First-principles data

MgAl₂O₄ (space group Cmcm), P-for-Mg substitution (P_Mg), 1 in every 10 substituted by r2SCAN → substitution energy 7.1 eV
Mg3HgSe4 (space group Pmn21), Ag substituting for Hg, 1 in 4 by LDA (remark: doubtful: it includes the strain energy of another functional's geometry) → substitution energy 1.6 eV